Ti6InGa (space group P-6m2, no. 187) | DFT-LDA | E_f -0.27 eV atom⁻¹
A15 Nb3Pt (space group Pm-3n) | r²SCAN | E_f -0.46 eV atom⁻¹
Rb2AuBr (space group R-3m, no. 166) | SevenNet-l3i5 (machine-learned potential) | E_f -1.06 eV atom⁻¹
TiRuAl4 (space group Amm2, no. 38) | DFT-LDA | E_f -0.46 eV atom⁻¹
Ta2MoCN2 (space group Pm) | r²SCAN+D3(BJ) | E_f -0.81 eV atom⁻¹
KAlC2O6 (space group R-3, no. 148) | GGA-PBEsol | E_f -2.04 eV atom⁻¹
CdSe (space group P63/mmc) | r²SCAN (remark: doubtful: it includes the strain energy of another functional's geometry) | E_f -0.61 eV atom⁻¹ [experiment: CdSe (α, P63mc): formation enthalpy = -136.6 kJ/mol, or -0.7079 eV/atom (298.15 K, emf)]
Cu4Cd2SiGeS8 (space group Pm, no. 6) | r²SCAN+D3(BJ)-ATM | E_f -0.64 eV atom⁻¹